Computed values

When Ge on Ti's site in anatase TiO2 in I41/amd (charge 0, atom: Ti with 6 O at 1.91 to 2.03 Å, 3.0 Å from the defect) is calculated with r2SCAN ΔSCF (remark: such values missed their lab check, which had only other elements), the Ti 2p core-level binding energy shift from the defect-free crystal is -0.04 eV, the initial-state Ti 2p binding-energy shift with respect to the pristine crystal is -0.03 eV and the screening contribution to the Ti 2p binding-energy shift with respect to the pristine crystal is -0.01 eV. When a Ti atom (bonded to 5 N at 2.05 to 2.16 Å; 2.1 Å from the defect's centre; in the electrode's outer plane) at an O vacancy (2.0 Å into the monoclinic HfO2(010) from the electrode's outer plane) in a stack of m-HfO2(010) with TiN(001) top and bottom electrodes is calculated with LAK ΔSCF on r2SCAN geometries (remark: atoms' shifts narrowly missed their lab check; one small model of the interface; the stack has a lower, rebuilt form), the Ti 2p binding energy shift with respect to the same atom without the defect is -0.30 eV.